Computed values

1. AuSbO2 [R-3m]: PET-OMat-S (machine-learned potential) lowest optical-branch frequency at the BZ center (negative for an imaginary mode) -84.94 cm-1
2. Cd2ZnSSe2 [Cm], -1% biaxial strain in the (100) plane: PBEsol strain energy E_s 1.244 meV atom⁻¹, average in-plane stress (tensile positive) -0.680 GPa